[HSE06] chalcopyrite-type CuPN2: volume per atom = 9.6 Å3/atom
[SevenNet-l3i5+D3(BJ) (machine-learned potential)] CrVO4-type gallium orthophosphate, at the lattice parameters of AlPO4: Voigt–Reuss–Hill shear modulus = 86.98 GPa, E_Hill = 220.7 GPa, VRH Poisson's ratio = 0.269, longitudinal wave velocity of the polycrystalline aggregate = 7.655 km s⁻¹, aggregate shear-wave velocity VS = 4.306 km s⁻¹, Debye temperature from elastic constants = 668.5 K